{"formula": "low-density amorphous InGaZnO4 (4.75 g/cm³)", "case": "O atom (bonded to 3 In; 3.42 Å from the defect) at an O vacancy holding two H (charge +2; as one H on metal and a hydroxyl; the missing O was bonded to 2 In and 1 Zn; nearest metals In at 2.0 Å, Zn at 2.5 Å, Zn at 2.8 Å, Zn at 3.7 Å and Ga at 4.0 Å)", "xc": "r2SCAN meta-GGA", "remark": "such values missed their lab check; a learned potential made the glass; includes a lasting rearrangement of the glass", "¹⁷O NMR quadrupolar coupling parameter C_Q [MHz]": 5.51, "EFG asymmetry parameter η": 0.29}